Calculations on P substituting for Al at the Σ5 (310)[001] symmetric tilt grain boundary in L12 Al3Sc (1.89 solute atoms per nm²) with r2SCAN yield a shortest P-Al contact of 2.38 Å, a shortest P-Sc contact of 2.67 Å and an increase in normal expansion over the pure, solute-free grain boundary of 0.06 Å.

With r2SCAN, we obtain for P migration by the interstitial mechanism in IrAl in Pm-3m (at the highest saddle for diffusion in three dimensions, P next to 3 Al and 2 Ir, host Al displaced off the lattice sites) (remark: the real crystal is probably full of vacancies, unlike this ideal one) a nearest P–Al separation of 2.06 Å, a nearest P–Ir separation of 2.13 Å, an off-centre distance of phosphorus from the closest ideal aluminum site (vacated) of 1.18 Å and a P jump distance of 1.44 Å.